DFT results

compound, space group, system, method, remark, result
Ga2Al3As3Sb2, R3m, -, DFT (PBEsol), -, lattice constant a 4.152 Å; c-axis length 50.93 Å; mass density 4.511 g cm⁻³; nearest-neighbor distance averaged over all atoms 2.509 Å; shortest nearest-neighbor distance 2.457 Å
brizziite (NaSbO3), -, "(11-20) surface plane, thickness t = 5.3 Å", PET-OMAD-S (machine-learned potential), -, surface energy per unit area 0.93 J/m2
LiSiNO, Pca21, "(100) surface, 5.2 Å film", DFT (PBEsol), doubtful: it includes the strain energy of another functional's geometry, surface energy per unit area 1.45 J/m2
Sc2Ni2Sn, P4/mbm, "(100) surface, 10.5 Å film", DFT-LDA, -, work function 2.94 eV
Sn2GeSi5, Amm2, "neutral silicon antisite on the germanium site, periodic cell with 32 atoms", DFT-LDA, -, calculated electronic gap between occupied and empty levels 0.152 eV
GeSb2SeTe3, R3m, "two-dimensional crystal, 1-layer-thick film", rev-vdW-DF2, -, nearest-neighbor distance averaged over all atoms 2.924 Å; geometric thickness (center to center of the outermost atoms) 10.88 Å; lattice constant a 4.179 Å
SiS2-type BeI2, -, "boron substituting for beryllium, 10% B-doped", PBE+D3(BJ), doubtful, total spin magnetic moment of the cell 1 μ_B
Zn5S4Se (100), Imm2, thickness t = 7.7 Å, PET-MAD-S 1.6 (machine-learned potential), -, surface energy per unit area 0.50 J/m2